HgPbSSe4Sn4Te (Cmmm, orthorhombic) | DFT (PBEsol) | calculated band-gap energy 0.0 eV
Ag6Al (R-3, rhombohedral) | revTPSS | calculated band-gap energy 0.0 eV
AlCuW(0001) surface (P3_112, trigonal), d_slab = 10.6 Å | HISS | calculated band-gap energy 0.0 eV
Cs3KN8V4 (P-4m2, tetragonal) | OFR2 | calculated band-gap energy 0.6 eV
CrRh (P4/mmm), (110) surface, 9.2 Å film | v2-sregTM | calculated band-gap energy 0.0 eV
AgS2Ta(10-10) surface (P6_3/mmc, hexagonal), d_slab = 5.7 Å | r2SCAN meta-GGA | calculated band-gap energy 0.0 eV
BaLa2Se3(10-10) surface (P-3m1, trigonal), d_slab = 3.8 Å | HSE12 | calculated band-gap energy 0.0 eV
Bi4S5Te (Pmn2_1, orthorhombic) | r²SCANh | calculated band-gap energy 1.9 eV